Task: estimate the r2SCAN result for an O atom (bonded to 2 In and 2 Zn; 3.46 Å from the defect) at interstitial H (charge -1; as a hydroxyl; nearest metals Ga at 2.4 Å, Zn at 2.5 Å, In at 3.1 Å, Ga at 3.4 Å and Zn at 3.6 Å) in low-density amorphous InGaZnO4 (5.53 g/cm³) (remark: such values missed their lab check; a learned potential made the glass; metals trap two of the electrons, and in HSE06 such forms are almost never as stable as charge +1; includes a lasting rearrangement of the glass).
Answer: ¹⁷O quadrupolar coupling constant C_Q 2.27 MHz and electric-field-gradient (EFG) asymmetry η 0.51

Task: estimate the PBEsol result for Mo_2 on clean GaAs(110) (lowest-energy motif found, surface reactions not excluded) (remark: the same calculation in r2SCAN+rVV10 missed its lab check; it reacts with the surface, and a lower structure may well be missing).
Answer: cluster binding energy per atom vs. separated adatoms on the surface (positive = bound) 0.96 eV, energy per atom relative to the bulk metal 2.35 eV and per-atom atomization energy of the supported cluster, to free atoms and the bare surface 4.77 eV

Q: What does r2SCAN give for Cl at the Σ13 (320)[001] symmetric tilt grain boundary in fcc Cu (one solute atom per 0.69 nm²) (remark: only its sign was checked against measurements)?
A: The change in ideal work of separation per segregant atom, Rice-Wang thermodynamic model, segregant at its most favourable site on either fracture surface (negative if embrittling) is -3.16 eV and the ΔW_sep (solute at its lowest-energy fracture-surface site) is -0.73 J/m².

Q: What does r2SCAN+rVV10 give for a vacancy of W in free-standing monolayer 2H-WTe2 (remark: such values missed their lab check)?
A: The transition level ε(-1/-2) measured from the VBM is 1.48 eV, the transition level ε(-1/-2) measured down from the CBM is -0.31 eV and the CTL (-1/-2) w.r.t. vacuum is -3.40 eV.

Task: estimate the rev-vdW-DF2 result for the reaction SiHOC(CH3)(CHC(CH3)(O))* → acac* + SiH* on Si-terminated IrSi(011) (axes b < a < c) (acac: acetylacetonate) (remark: this method missed its lab check; a much lower path may exist).
Answer: intrinsic activation energy of the surface step, from the adsorbed reactant 1.32 eV

Task: estimate the rev-vdW-DF2 result for a (102) slab of RhSi in Pnma, #62 (outer planes as cut: Rh/Si/RhSi/Si at depths of 0.0/0.1/0.5/0.8 Å, axes: 5.6 × 3.1 × 6.4 Å) (remark: not checked against measurements).
Answer: E_surf 2.54 J/m²

Task: estimate the optB88-vdW//rev-vdW-DF2 result for AlF2 adsorbed on Al-terminated Al3Ta(110) (remark: the same calculation in rev-vdW-DF2 missed its lab check).
Answer: ΔEf (vs. Al(s), HF(g), H2(g)) -3.85 eV

Task: estimate the rev-vdW-DF2 result for an ordered monolayer of the phosphonic acid C11H25O4P (R-PO(OH)2 → RPO3H* + H*, R = 11-hydroxyundecyl, H* on a surface anion) on bare (101) surface of anatase TiO2 (surface density 3.45 molecules per nm², 2 in each cell) (remark: this kind of calculation missed its lab check; such changes were mostly too negative).
Answer: vacuum level shift ΔE_vac on coating, excluding band bending -1.66 eV